r²SCAN+D3(BJ) run on Li2IrI2Br4 (space group C2/m) finished: bulk modulus B0 = 18 GPa
PET-OMAD-S+D3(BJ) (machine-learned potential) run on Cu4Mg2SiGeSe7S (space group Pm) finished: bulk modulus B0 = 71 GPa
PET-OMat-S (machine-learned potential) run on SrIr (space group Pnma) finished: bulk modulus B0 = 57 GPa
SevenNet-0 (machine-learned potential) run on Sc4GeS3 (space group I4/mmm) finished: bulk modulus B0 = 85 GPa
PET-MAD-S 1.6 (machine-learned potential) run on Ba4SSe3 (space group Pmmm) finished: bulk modulus B0 = 41 GPa
DFT (PBEsol) run on intermetallic Au2CuIn (space group I4/mmm) finished: bulk modulus B0 = 138 GPa
SevenNet-l3i5 (machine-learned potential) run on intermetallic Zr6Zn5In (space group Immm) finished: bulk modulus B0 = 105 GPa
HSE06 hybrid DFT run on AuAlSe2 (space group C2/m) finished: bulk modulus B0 = 68 GPa
MACE-MPA-0 (machine-learned potential) run on intermetallic CaZn2AlSn (space group F222) finished: bulk modulus B0 = 49 GPa
rVV10 run on vanadium telluride (V2Te3) (space group C2/m) finished: bulk modulus B0 = 38 GPa
HSE06 hybrid DFT run on intermetallic LaPd3In2 (space group P6_3/mmc) finished: bulk modulus B0 = 97 GPa
HSE06 hybrid DFT run on rubidium silver mercury selenide (RbAgHgSe2) (space group I-4m2) finished: bulk modulus B0 = 24 GPa